Calculated properties

According to HSE06 hybrid DFT, Pb3S2Te (space group P-3m1) (P3m1 order with 17% unlike pairs) has an E$_{rel}$ (reference: P-3m1 ordering, 33% unlike pairs) of 0.663 meV atom⁻¹.
At the HSE06 hybrid DFT level, AsIn$_{3}$Sb$_{2}$ (space group P-3m1) (P-3m1 order with 17% unlike pairs) (remark: doubtful: it includes the strain energy of another functional's geometry) shows an E$_{rel}$ (reference: P-3m1 ordering, 33% unlike pairs) of -1.141 meV atom⁻¹.
At the MACE-MPA-0 (machine-learned potential) level, As$_{2}$BiY$_{3}$ (space group P-3m1) (P3m1 order with 17% unlike pairs) (remark: doubtful: a label or description may not fit the structure that was computed) shows an E$_{rel}$ (reference: P-3m1 ordering, 33% unlike pairs) of -0.484 meV atom⁻¹.
At the DFT (PBEsol) level, BaSn$_{2}$Te$_{3}$ (space group P-3m1) (P-3m1 order with 17% unlike pairs) shows an E$_{rel}$ (reference: P-3m1 ordering, 33% unlike pairs) of -12.65 meV atom⁻¹.